AuSn3Sb2 [I4/mmm], neutral Sb vacancy, 30-atom cell, from the pure elements by PET-OMat-S (machine-learned potential) => defect formation energy 0.32 eV
Sn2Al2Si2O11 [P-1, triclinic] by SevenNet-l3i5+D3(BJ) (machine-learned potential) => volume 14.4 Å³ per atom
Al4InP4As(010) [Imm2, orthorhombic], d_slab = 7.9 Å by HSE => surface energy 0.86 J/m²
Cu3Au-type Pt3Ti, W_Ti defect, 1 of 8 replaced by HSE => substitution energy 3.99 eV
PbLi2Na2Sb2(0001) [R-3m, rhombohedral], d_slab = 8.4 Å by HISS+SOC => calculated smallest direct gap 1.000 eV
wurtzite BN, Pt_B defect, 1 of 24 replaced by DD-RSH-CAM => calculated widest gap near the Fermi level 2.776 eV, calculated gap between filled and empty levels 2.290 eV, net spin moment of the cell 1 μB, largest spin moment on one atom 0.527 μB [experiment: undoped BN (adamantine): band gap 6.5 eV (300 K)]
SnWS2Te2 [Cm, monoclinic] by rVV10 => energy of formation -0.15 eV per atom
Au2Ag12In5 [C2/m], (100) surface, 13.1 Å film by r²SCAN => work function 4.26 eV
IrSF [P3m1, trigonal] by EV93 => hole mass (harmonic mean over directions) 1.212 m_e
Bi8Ni3Y4 [P-4m2, tetragonal], neutral V_Ni defect (site 3 of 3), 30-atom simulation cell by r²SCAN+rVV10 => density of states within about 0.4 eV of the Fermi level 0.547 states/eV per atom
Sc6O4N [C2] by r²SCAN => bulk modulus 166 GPa
ZnCdIn2Ga2Se4Te4 [C2] by r²SCAN => hole mass (harmonic mean over directions) 0.283 m_e, energy of mixing from CdInGaSe2Te2 and ZnInGaSe2Te2 in the C2 structure 3.576 meV/atom